First-principles data

- Zn2Ge2SbP3 [C2], neutral zinc vacancy defect, Zn-rich growth conditions: r2SCAN+rVV10 formation enthalpy 2.36 eV
- KSr2BiF8 [I4/mmm], (112) surface: r²SCAN surface energy per unit area 0.36 J/m2
- HfCuSi [Pnma], (210) surface: r²SCAN surface energy per unit area 1.83 J/m2
- Bi2Sn3Te6 [R-3m], (0001) surface: the study of adsorption in HSE06+D4 (starting from r2SCAN+rVV10's structures) adsorption energy ΔE_H calculated with HSE06+D4 1.21 eV
- Be2Si2As3P [C2], elements: As and Si: r²SCAN minimum As/Si site-exchange energy 2.02 eV
- MnNiAs [P-62m]: r²SCAN shear modulus μ 51 GPa, Young's modulus 134 GPa
- BaInP [Pnma]: HSE06 theoretical minimum direct energy gap 0.69 eV, theoretical band gap including spin-orbit coupling 0.40 eV
- tetracalcium trialuminate [I-43m], temperature: 300, carriers: electrons, doping: 19: AMSET in r2SCAN μ_e (AMSET, 300 K) 33 cm²/(V s), thermoelectric power from AMSET for 10¹⁹ electrons/cm³ at 300 K -182 μV K⁻¹, peak n-type thermoelectric power factor S²σ at 300 K from AMSET 2.9 μW/(cm K²)
- murdochite-type Ni6MnO8 [Fm-3m], (100) surface: r²SCAN H adsorption energy at an anion site -0.63 eV
- Ga2TeS5 [P1], (001)-oriented surface: r2SCAN+rVV10 (remark: may be polar) surface energy per unit area 0.41 J/m2
- Zr2Au3Al4 [Cmce]: r²SCAN formation energy from the elements -0.61 eV per atom
- Zr4BN3 [Pm-3m], (100)-oriented surface: BEEF-vdW, on RPBE's structures E_ads(O) from BEEF-vdW -1.56 eV
- YCu4Zn2 [I4/mmm]: r2SCAN+rVV10 D_calc 7.89 g/cm^3, energy relative to the most stable decomposition products 19 meV per atom, atomisation energy per atom 3.69 eV per atom, electronic density of states at the Fermi level N(E_F) 0.46 per eV per atom
- YMnSn2 [Pbam]: r²SCAN formation energy from the elements -0.50 eV per atom
- CuCd2InS4 [I-4]: an optimally tuned hybrid (PBE-based, with a spin-orbit correction) theoretical difference between the minimum direct gap and the fundamental gap with the optimally tuned hybrid functional 0.00 eV
- AgMg3Se4 [Pm-3m]: r2SCAN+rVV10 shear modulus μ 42 GPa, Young's modulus 105 GPa